Simulation summary

- NaO2Cl in C2/c, -0.5% uniaxial strain parallel to [001]: DD-RSH-CAM computed energy gap 7.26 eV
- NbTiMo2 in F-43m, in the unit cell of NbWMo2: HSE06 computed energy gap 0.00 eV
- Sn2CN4 in Aea2, -1.2% uniaxial strain along [001]: HSE06 computed energy gap 2.98 eV
- CdHgZn2S4 in Cm, +1.5% uniaxial strain along [010], other dimensions held: evGW0@r²SCAN computed energy gap 2.18 eV
- Hf2CAs in R3m: HSE06 computed energy gap 0.00 eV
- Y3Ru2Ag in P4/mmm: WC computed energy gap 0.00 eV
- Cu2SiSe3 in Imm2, in the unit cell of Cu2SiS3: HSE06 computed energy gap 0.75 eV
- NaCl-type cadmium selenide, (001)-plane biaxial strain: +1%: MS-B86bl computed energy gap 0.00 eV; vs experimental value: unstrained CdSe (phase not stated): band gap = 1.74 eV (bulk material)
- ordered Hf0.5Ti0.5WO4 in Cmmm: HSE06 computed energy gap 0.00 eV
- K5AgO2Te in P4/mmm: r2SCAN computed energy gap 1.78 eV
- Mg2Bi2O7 in C2/m: HSE06 computed energy gap 2.19 eV
- LiYPdPb in F-43m: MS2 computed energy gap 0.28 eV
- ordered Mg0.25Cd0.75S in P3m1, uniaxial strain ∥ [0001]: +3%, transverse dimensions constant: HSE06 computed energy gap 2.38 eV
- W2Nb2Si7Ge in I4mm: HSE06 computed energy gap 0.00 eV
- L12 Mn3Ge in Pm-3m, -2.4% uniaxial strain along [001]: SCAN+rVV10 computed energy gap 0.00 eV; vs experimental value: unstrained Mn3Ge (phase not stated): band gap = 0 eV (a metal, no gap)
- CsAgCdSe2 in Cmme: DD-r²SCANH computed energy gap 3.22 eV
- TaAu in P4/mmm, in the unit cell of TaPt: HSE12 computed energy gap 0.00 eV
- LaY3 in P-6m2: HSEsol computed energy gap 0.00 eV
- InB4N5 in Imm2, under 3 GPa pressure: HSE06 computed energy gap 3.11 eV
- ordered Al2Se1.5S1.5 in Cm, -0.5% uniaxial strain parallel to [001]: HSE06+D3(BJ) computed energy gap 2.22 eV
- Rb4KH5 in R-3m: PBEsol computed energy gap 2.76 eV
- Fr2AsIBr4 in I4mm: HSE06 computed energy gap 3.33 eV
- InGa5NPSb4 in Pmm2: HSE06 computed energy gap 0.00 eV
- SnHfSi2O8 in P2/m: HSE06 computed energy gap 3.85 eV